compound, space group, system, method, result
Ga2Si2S3O3, P1, on the lattice of Al2Si2S3O3, DFT-r2SCAN, lowest q = 0 optical phonon frequency ν_opt (minus sign if imaginary) 101.9 cm^-1; mean high-frequency relative permittivity 5.576; static refractive index n(0) averaged over directions 2.361
potassium cadmium indium selenide (KCd2InSe4), I-42m, -, DFT-r2SCAN, lowest q = 0 optical phonon frequency ν_opt (minus sign if imaginary) 40.80 cm^-1